Simulation summary

We ran LAK on r2SCAN geometries on ZnO (P63mc) with B on 1.39% of the Zn sites (5.9×10²⁰ cm⁻³) (periodic array of neutral dopants, at the undoped r2SCAN lattice, no spin-orbit coupling) (remark: not checked against measurements) and found that its Fermi level above the conduction band edge is 0.827 eV. When Ti on Ga's site near the interface of amorphous Al2O3 on amorphous InGa3Zn2O8 (0.4 Å into the amorphous InGa3Zn2O8 from interface 1, at a site bonded to 4 O) is calculated with hybrid DFT (HSE06) (remark: one site in one model), the net spin moment (charge state +1) is 0.00 μB, the length of the Ti atom's shortest bond, to O (charge state +1) is 1.783 Å and the intrinsic atomic orbital (IAO) charge of the Ti atom (charge state +1) is 1.57 e. We ran DD-PBE0 on HSE06 geometries on the (Al_Si–V_O) defect complex in zirconium silicate (ZrSiO4) (space group I4_1/amd) (charge +2, spin 1/2, about C1 symmetry, nucleus: Al with 4 O at 1.69 to 1.85 Å, part of the defect, 2.83 Å from the atom with the most spin) and found that its quadrupole coupling eQVzz/h of ²⁷Al is -18.8 MHz and its net spin on the atom (in its Voronoi cell) is -0.001 electrons. We ran hybrid DFT (HSE06) on O vacancy near the amorphous HfO2/amorphous Al2O3 interface (site in the amorphous Al2O3 film, 1.9 Å off interface 1, CN = 3 (Al)) (remark: one site in one model; this method missed its lab check) and found that its isotropic Al-27 hyperfine coupling of the atom with the most spin (charge state +1) is 509.8 MHz. When the reaction CCH2CH2CCCHCHC* → CCH2CH2C* + CCHCHC* on Ir(111) precovered with 3.9 N per nm² (1.03 nm² cell) is calculated with harmonic transition-state theory on rev-vdW-DF2 (remark: this method missed its lab check on clean surfaces' barriers), the log10 of the forward rate constant in s⁻¹ (200 °C) is -3.6, the log10 of the forward rate constant in s⁻¹ (300 °C) is -0.7, the log10 of the forward rate constant in s⁻¹ (400 °C) is 1.4 and the log10 of the backward rate constant in s⁻¹ (300 °C, per site at unit coverages) is -0.3. We ran rev-vdW-DF2 on Sn_5 cluster on an h-BN monolayer (lowest-energy structure found, unreacted with the surface) (remark: the same calculation in r2SCAN+rVV10 missed its lab check) and found that its binding energy per atom against isolated adatoms (positive if bound) is 2.06 eV, its energy to detach one atom as an isolated adatom is 2.50 eV and its energy to split into adsorbed clusters of 3 and 2 atoms is 3.78 eV. When the elementary step CHCHCCHCH2CHC* + * → CCHCH2CHCCHC* + H* on Pt(111) is calculated with optB88-vdW//rev-vdW-DF2 (remark: not checked against measurements), the reaction energy (each species adsorbed separately) is 0.33 eV. When the (Nb_Hf–Zr_Hf) defect complex in monoclinic hafnium oxide (charge 0, spin 1/2, about C1 symmetry, nucleus: Zr with 7 O at 2.04 to 2.27 Å, part of the defect, 3.92 Å from the atom with the most spin) is calculated with r2SCAN on HSE06 geometries, the net spin on the atom (in its Voronoi cell) is 0.016 electrons. When the (Al_Si–Au_Si) defect complex in diamond cubic silicon (minimum-energy configuration at every charge state) is calculated with DFT (r2SCAN), the lowest principal value of the elastic dipole (positive if it expands the crystal) (charge +1, Fermi level at the valence band top) is -0.1 eV, the middle principal value of the elastic dipole (positive if it expands the crystal) (charge +1, Fermi level at the valence band top) is 3.0 eV and the highest principal value of the elastic dipole (positive if it expands the crystal) (charge +1, Fermi level at the valence band top) is 10.6 eV. We ran LAK on r2SCAN geometries on an O atom (bonded to 2 In, 1 Ga and 1 Zn at 2.00 to 2.32 Å) in In-Ga-Zn oxide (amorphous, 1:4:1 metal atomic ratio) (pristine structure from quench run 7) (remark: such values missed their lab check; a learned potential made the glass; the sign means little, as η is near 1) and found that its quadrupole coupling C_Q of ¹⁷O is -2.79 MHz. We ran r2SCAN+rVV10 on the reaction N-SiH3* + N2H4 → N-SiH2(NHNH2)* + H2 (co-reactant's ligand exchange; following N-H* + SiH3(NiPr2) → N-SiH3* + HNiPr2; the grafted Si is bonded to one NH of the surface) on NH2/NH-terminated β-Si3N4(0001) (6.0 and 6.0 nm⁻², respectively) (lateral cell size 1.50 nm²) (remark: the saddle covers only a later part of the step) and found that its change in the cell's outward dipole (at the transition state, from the surface before the step) is -0.68 e Å. We ran hybrid DFT (HSE06) on the (Ti_Si–V_Si) defect complex in 4H-silicon carbide (Si_h–Si_k site pair, M(q = -1) = 3 μ_B, M(q = -2) = 2 μ_B) (remark: the same atoms are lower as another defect; the spin is unsure; such values missed their lab check) and found that its emission width at 0 K (electron capture at charge -1) is 0.30 eV and its emission width at 0 K (hole capture at charge -2) is 0.36 eV. When a Ga atom (bonded to 3 C, and to N of the surface) of intact adsorbed GaEt3 on uncovered, distorted (100) face of TaN in its cubic phase (areal coverage of 0.65 per square nanometer) is calculated with r2SCAN ΔSCF on r2SCAN+rVV10 geometries (remark: not checked against measurements; the thin slab distorts; the surface is metastable, as it has a lower form; the slab is probably too thin, so it may be 0.4 eV off), the core-level Ga 2p3/2 binding-energy shift (relative to Ga bonded to 3 C in gaseous GaEt3, after adding the adsorbate-free surface's work function) is -2.37 eV, the initial-state part of the Ga 2p3/2 shift (relative to Ga bonded to 3 C in gaseous GaEt3, after adding the adsorbate-free surface's work function) is -0.23 eV and the final-state (screening) part of the Ga 2p3/2 shift (relative to Ga bonded to 3 C in gaseous GaEt3, after adding the adsorbate-free surface's work function) is -2.14 eV. We ran r2SCAN with semicore states on an O atom (bonded to 3 In at 2.06 to 2.35 Å) in In2O3 in the amorphous phase (pristine structure from quench run 5) (remark: such values missed their lab check; a learned potential made the glass) and found that its quadrupole coupling C_Q of ¹⁷O is 4.84 MHz. When Mg on In's site in wurtzite InN (space group P63mc) (charge -1) is calculated with HSE06 (partly with r2SCAN force constants) + T-matrix (remark: not checked against measurements; the defect's scattering is probably a little low; a charged defect's resonance can depend on the cell's size), the lowest resonant phonon-scattering frequency (sharp or broad, from the scattering phase shifts) is 5.1 THz. When initially bare InP(110), after adsorbing 10.9 Cl per nm² (1.47 nm² cell) is calculated with RPBE//r2SCAN+rVV10 (remark: a rebuilt layer, which a real surface needn't reach; r2SCAN+rVV10 missed its lab check on level shifts), the shift of the vacuum level from the unmodified surface (against the potential deep in the slab) is 1.25 eV. When an O atom (bonded to 1 In and 2 Ga; 3.01 Å from the defect) at an O vacancy holding two H (charge +2; as one H on metal and a hydroxyl; the missing O was bonded to 1 In, 1 Ga and 1 Zn; nearest metals Zn at 1.9 Å, Ga at 2.1 Å, In at 2.9 Å, Ga at 3.3 Å and Ga at 3.3 Å) in In-Ga-Zn oxide (amorphous, 1:2:1 metal atomic ratio) is calculated with DFT (r2SCAN) (remark: such values missed their lab check; a learned potential made the glass), the quadrupole coupling C_Q of ¹⁷O is 6.27 MHz and the field-gradient asymmetry η is 0.15. When the reaction Mo(CH2CHCH2)Cp(CO)2* → MoCp(CO)2* + CH2CHCH2* on Mo(321) precovered with 10.8 H per nm² (lateral cell area: 1.67 nm²) is calculated with RPBE//rev-vdW-DF2 (remark: the clean surface was searched harder than the layer; the clean surface's value is doubtful; it binds differently on the clean surface; the top lies below the separated reactants or products), the energy of the transition state less that on the clean surface, both relative to the gas is 2.09 eV. When CH2N on Al-terminated D0₂₃-ZrAl3(110) is calculated with rev-vdW-DF2, the shortest bond from adsorbate C to surface Zr is 2.54 Å, the shortest bond from adsorbate N to surface Al is 1.90 Å, the shortest bond from adsorbate N to surface Zr is 2.37 Å, the C-H bond length within the adsorbate is 1.10 Å and the C-N bond length within the adsorbate is 1.40 Å. When the (Cl_O–Sc_Zr) defect complex in monoclinic zirconia (charge -1, spin 1/2, on the O site with 3 Zr at a mean 2.09 Å, about C1 symmetry, nucleus: Zr with 7 O at 2.03 to 2.30 Å, 4.0 Å from the atom with the most spin) is calculated with r2SCAN on HSE06 geometries, the net spin on the atom (in its Voronoi cell) is 0.028 electrons. We ran PBEsol ΔSCF on r2SCAN geometries on Ge on Al's site next to Y on Al's site in α-Al2O3 (space group R-3c) (charge -1, atom: Ge with 6 O at 2.06 to 2.32 Å, part of the defect) (remark: such values missed their lab check) and found that its core-level Ge 2p binding-energy shift (relative to Ge on Al's site at charge +1) is -2.86 eV. We ran r2SCAN+rVV10 on the band of the rock of CH2 bonded to C and Si (mixed with the rock of CH3 bonded to C; rock of CH2 bonded to two C; one mode per cell) at the reacting site after the step O-H* + Si(nPr)Cl3 → O-Si(nPr)Cl2* + HCl on hydroxylated α-cristobalite SiO2(101) (single silanols, 4.9 OH/nm²) (A_cell = 1.6 nm²) (remark: not checked against measurements; the product may have lower forms) and found that its infrared intensity (per cell, field normal to the surface) is 2.4 km/mol. We ran rev-vdW-DF2 on an ordered monolayer of the phosphonic acid C10H6F17O3P (R-PO(OH)2 → RPO3H* + ½ H2, R = 1H,1H,2H,2H-perfluorodecyl) on bare Ru(0001) (3.17 molecules per nm², 2 per cell) (remark: this kind of calculation missed its lab check; such tilts were far too large) and found that its mean tilt of the tails from the surface normal is 37.5 degrees. When carbon substituting for oxygen together with added hydrogen near the amorphous Al2O3/amorphous InGaZnO4 interface (3.5 Å from interface 2 on the amorphous InGaZnO4 side) is calculated with DFT (r2SCAN) (remark: one site in one model; a metastable level in HSE06; the glass itself may hold the carrier; includes a wider rearrangement of the stack; an unsure charge correction; the same calculation in HSE06 missed its lab check), the transition level above valence band of amorphous InGaZnO4 (+4/+3) is 0.56 eV and the transition level above valence band of amorphous InGaZnO4 (+2/+1) is 1.42 eV. When P_i in MgZn7Se8 (space group F-43m) (ordered compound, μi set to the pure elements) is calculated with r2SCAN with HSE06 band edges (remark: a lower state may be missing; not checked against measurements), the formation energy with Fermi level in mid gap is 3.23 eV and the most stable charge with Fermi level in mid gap is 1 e. We ran DFT (r2SCAN) on an O atom (bonded to 1 Ga and 2 Zn; to 1 Ga and 3 Zn without the defect; 3.13 Å from the defect) at interstitial H (charge +1; as a hydroxyl; nearest metals Zn at 2.3 Å, Zn at 2.4 Å, Zn at 2.5 Å, Zn at 2.6 Å and In at 2.8 Å) in In-Ga-Zn oxide (amorphous, 1:3:6 metal atomic ratio) (remark: not checked against measurements; a learned potential made the glass; includes a lasting rearrangement of the glass; without the cell's charged background, about 0.2 eV higher per unit of positive charge; with the core hole its sign may differ) and found that its initial-state O 1s binding-energy shift (relative to its element's mean in the defect-free film) is -0.46 eV and its initial-state O 1s binding-energy shift (relative to the same atom without the defect) is -0.91 eV. When a freestanding [2-1-10]-oriented nanowire, 0.59 nm in diameter, of tantalum disilicide (TaSi2) (space group P6_222) (9 atoms per unit cell, composition Ta3Si6, T = 300 K, transport along the wire axis) is calculated with PBEsol + non-self-consistent spin-orbit coupling on rescaled r2SCAN geometries (remark: not checked against measurements; partly reconstructed from the ideal cut; very sensitive to the Fermi level), the ballistic conductance (Fermi level shifted by -0.2 eV) is 2.83 G₀, the ballistic conductance (Fermi level shifted by -0.1 eV) is 1.63 G₀, the ballistic conductance (Fermi level shifted by +0.1 eV) is 1.03 G₀ and the ballistic conductance (Fermi level shifted by +0.2 eV) is 1.71 G₀. When the aqueous conversion of [Ce(C4H4O5)(H2O)6]⁺ (tricapped trigonal prismatic, doublet, ligand bound by 1 alcohol OH and 2 carboxyl O, protonated at coordinated alcohol O) to [Ce(C4H4O5)(H2O)6]⁺ (square antiprismatic, doublet, ligand bound by 2 carboxyl O, protonated at alcohol O) (ligand, in any protonation state: L-malate) is calculated with LC-ωPBE-D3(BJ)/SMD//B3LYP-D4 with no outer waters (remark: not checked against measurements), the standard Gibbs energy change at 25 °C is 9.7 kJ/mol. We ran HSE06-D3(BJ) on r2SCAN+rVV10 geometries on an antiparallel bilayer of CdI2-type ZnBr2 on ZrSe2 in AbC CbA stacking (anion positions in capital letters, lowest plane first, strained to remove the lattice mismatch) (remark: not checked against measurements) and found that its electrostatic potential step (vacuum above minus below) is 81.0 mV. When a surface Ga atom (bonded to 3 As, and to Cl of the adsorbate; 0.5 Å below the adsorbate-free surface's top heavy atom) beside intact adsorbed ZrCl4 on clean (110) surface of GaAs (areal coverage of 0.74 per square nanometer) is calculated with HSE06 ΔSCF on r2SCAN+rVV10 geometries (remark: its lab check passed, but had no case like this; its calibration, in a metal, may not carry over), the core-level Ga 2p3/2 binding energy (from the vacuum level of the adsorbate-free surface, calibrated to one measured line) is 1122.06 eV. When interstitial H near the interface of amorphous La2O3 on amorphous SiO2 (3.5 Å into the amorphous SiO2 from interface 2, bonded to 1 O at charge +1, bonded to 1 Si at charge -1) is calculated with hybrid DFT (HSE06) (remark: one site in one model; not converged with the cell's size; its depth differs with its charge; this method missed its lab check; includes rebonding), the mass-weighted displacement ΔQ between the charge states (+1/-1) is 17.7 amu^½ Å. We ran LAK on r2SCAN geometries on Tl-substituted 4H-SiC (P63mc, dopant concentration 7.6×10²⁰ cm⁻³, 1.56% of C positions) (charge-neutral periodic doping, hexagonal site bonded to 4 silicon atoms, cell fixed to the undoped r2SCAN lattice, dopant site symmetry 3m, no spin-orbit interaction) (remark: not checked against measurements; another form is close in energy, and other methods may prefer it) and found that its calculated change in the band gap on doping (between the host-like band edges) is 0.107 eV.